First-principles data

Q: What does r2SCAN+rVV10 give for a free-standing (110) film of 6 cation layers cut from rutile (P42/mnm) TiO2 (2×1 cell, bare, doped with 1 Sr for Ti and 1 O vacancy per 38 Å² cell, dopants in the outermost cation layer) (remark: this method missed its lab check)?
A: The energy of segregation from the centre of the film (negative if favourable) is -1.660 eV per Sr.